copper (Cu) (space group Fm-3m), kink in a step parallel to the [1-10] direction on the (110) facet, using the kinked (15 17 -3) surface without reconstruction, kink separation 7.6 Å, terraces of width 9.5 Å | DFT (PBEsol) | reduction in kink energy due to relaxation 17 meV | total coordination deficit per kink relative to the straight step (r<sub>cut</sub> = 3.03 Å) 1
molybdenum (Mo) (space group Im-3m), kink in a step parallel to the [1-11] direction on the (110) facet, using the kinked (13 11 -4) surface without reconstruction, kink separation 9.0 Å, terraces of width 9.2 Å | DFT (PBEsol) | reduction in kink energy due to relaxation 164 meV | total coordination deficit per kink relative to the straight step (r<sub>cut</sub> = 3.25 Å) 1.33
Ir (space group Fm-3m), kink in the step along [011] on the (100) surface, unreconstructed, from the vicinal (11 -2 1) surface with kinks 8.1 Å apart and terraces 9.9 Å wide | DFT (PBEsol) | reduction in kink energy due to relaxation 77 meV | total coordination deficit per kink relative to the straight step (r<sub>cut</sub> = 3.25 Å) 1